Computed values

| formula | symmetry | system | theory | vacuum work function [eV] |
|---|---|---|---|---|
| hexagonal Co3IrNb2 | P6_3/mmc, hexagonal | (10-10)-oriented surface, 4.1 Å thick | LDA | 4.01 |
| tetragonal Sn2Nb | I4/mcm, tetragonal | (101)-oriented surface, 4.3 Å thick | PBEsol | 4.36 |